{"formula": "LaLiSe2", "sg": "R-3m", "xc": "r²SCAN+rVV10", "mean Bader effective charge QB of Li [e]": 0.91, "mean Bader effective charge QB of La [e]": 1.83, "mean Bader effective charge QB of Se [e]": -1.37}